{"compound": "α-quartz SiO2", "space_group": "P3_221, trigonal", "system": "C substituting for Si, charge +1, spin 1/2, about C1 symmetry, nucleus: Si with 4 O at 1.61 to 1.62 Å, 4.15 Å from the atom with the most spin", "method": "HSE06 hybrid DFT", "spin density integrated over the atom's Voronoi cell [electrons]": 0.000}
{"compound": "amorphous InGaZnO4 of low density (5.53 g/cm³)", "system": "In atom (neighbours O at 2.11, 2.17, 2.18 and 2.27 Å; H at 1.81 Å; nearest metal Zn at 3.00 Å; 1.81 Å from the defect) at an O vacancy holding two H (charge 0; as two H on metals; the missing O was bonded to 4 In; nearest metals In at 2.1 Å, In at 2.3 Å, In at 2.3 Å, In at 2.5 Å and Zn at 3.5 Å)", "method": "HSE06 ΔSCF on r2SCAN geometries", "remark": "not checked against measurements; a learned potential made the glass; the structure isn't a minimum in HSE06", "ΔEB(In 3d) with respect to the pristine-film In average [eV]": 0.06}